gaseous InMeCl2 (name: dichloro(methyl)indium) was studied in binary-encounter-Bethe (BEB) theory on Hartree-Fock orbitals with an ωB97M-V threshold (remark: this method missed its lab check), where its maximum total electron-impact ionization cross section equals 12.7 Å².

gaseous Mo(NCMe) (name: (acetonitrile)molybdenum) was studied in binary-encounter-Bethe (BEB) theory on G0W0 levels//ωB97X-D3(BJ) (remark: not checked against measurements), where its maximum total electron-impact ionization cross section equals 14.7 Å² and its electron energy at which the ionization cross section peaks equals 67 eV.